Relaxed structures from a DFT study of Nb on Ta's site in TaC (Fm-3m)

They can include metastable forms and reference structures, such as a clean host or a free molecule. Learned potentials proposed many of the starting structures, and made any amorphous part.

A periodic cell (C64NbTa63), relaxed in PBEsol:
128
Lattice="0 8.8778 8.8778 8.8778 0 8.8778 8.8778 8.8778 0" pbc="T T T"
Ta 2.208 0.002 2.211
C 2.218 2.222 2.219
Ta 4.44 2.223 2.221
C 4.437 4.44 2.219
Ta 6.654 4.437 2.22
C 6.656 6.66 2.219
Ta 8.876 6.668 2.212
C 8.876 8.878 2.238
Ta 4.436 0.003 4.44
Ta 2.22 2.222 4.442
C 4.437 2.221 4.438
Ta 6.654 2.222 4.435
C 2.217 4.44 4.438
Ta 4.437 4.438 4.437
C 6.657 4.44 4.438
Ta 8.875 4.442 4.44
C 4.437 6.66 4.438
Ta 6.657 6.658 4.442
C 8.876 6.66 4.435
Ta 11.095 6.659 4.441
C 6.656 8.879 4.435
Ta 8.876 8.877 4.447
C 11.095 8.879 4.435
C 8.876 11.099 4.435
Ta 6.663 0.002 6.666
Ta 4.433 2.221 6.656
C 6.656 2.221 6.658
Ta 8.876 2.213 6.667
C 4.437 4.44 6.658
Ta 6.656 4.444 6.657
C 8.876 4.437 6.658
Ta 11.096 4.443 6.657
C 2.217 6.66 6.658
Ta 4.44 6.66 6.658
C 6.658 6.662 6.66
Ta 8.875 6.657 6.655
C 11.093 6.662 6.66
Ta 13.311 6.659 6.658
C 4.433 8.88 6.658
Ta 6.653 8.878 6.656
C 8.876 8.88 6.661
Ta 11.098 8.879 6.655
C 13.318 8.879 6.658
C 6.658 11.096 6.66
Ta 8.876 11.103 6.656
C 11.093 11.097 6.66
C 8.876 13.322 6.658
Ta 11.095 13.315 6.657
Nb 8.874 0.007 8.881
Ta 6.666 2.212 8.878
C 8.876 2.24 8.877
Ta 11.085 2.212 8.877
Ta 4.436 4.443 8.879
C 6.656 4.437 8.877
Ta 8.876 4.448 8.876
C 11.095 4.437 8.877
Ta 13.315 4.443 8.879
Ta 2.211 6.667 8.878
C 4.433 6.66 8.877
Ta 6.652 6.658 8.877
C 8.876 6.663 8.878
Ta 11.099 6.658 8.878
C 13.318 6.66 8.877
Ta 15.54 6.667 8.877
C 2.235 8.879 8.877
Ta 4.448 8.877 8.876
C 6.66 8.88 8.878
Ta 8.875 8.881 8.878
C 11.092 8.88 8.878
Ta 13.304 8.877 8.876
C 15.516 8.879 8.877
C 4.433 11.098 8.877
Ta 6.655 11.102 8.877
C 8.876 11.094 8.878
Ta 11.096 11.102 8.877
C 13.318 11.098 8.877
C 6.657 13.322 8.877
Ta 8.876 13.305 8.876
C 11.095 13.322 8.877
C 8.876 15.521 8.877
Ta 8.875 2.211 11.087
Ta 6.655 4.444 11.098
C 8.876 4.437 11.097
Ta 11.097 4.444 11.097
Ta 4.44 6.658 11.097
C 6.658 6.662 11.095
Ta 8.876 6.659 11.101
C 11.093 6.662 11.095
Ta 13.311 6.658 11.097
C 4.433 8.879 11.096
Ta 6.654 8.879 11.1
C 8.875 8.88 11.093
Ta 11.097 8.879 11.1
C 13.318 8.879 11.096
Ta 15.543 8.88 11.088
C 6.658 11.096 11.095
Ta 8.875 11.101 11.099
C 11.093 11.096 11.095
Ta 13.312 11.101 11.099
C 15.534 11.099 11.097
C 8.876 13.322 11.096
Ta 11.097 13.315 11.098
C 13.315 13.318 11.096
C 11.095 15.538 11.097
Ta 8.875 4.443 13.318
Ta 6.656 6.658 13.313
C 8.876 6.66 13.32
Ta 11.095 6.659 13.312
C 6.657 8.879 13.32
Ta 8.876 8.877 13.304
C 11.095 8.88 13.32
Ta 13.314 8.881 13.318
C 8.876 11.098 13.32
Ta 11.098 11.1 13.313
C 13.315 11.098 13.316
Ta 15.532 11.1 13.319
C 11.095 13.318 13.316
Ta 13.315 13.316 13.315
C 15.534 13.318 13.316
C 13.315 15.538 13.316
Ta 8.876 6.666 15.542
C 8.876 8.879 15.519
Ta 11.088 8.88 15.543
C 11.095 11.099 15.536
Ta 13.318 11.099 15.534
C 13.315 13.318 15.536
Ta 15.534 13.315 15.534
C 15.534 15.538 15.536
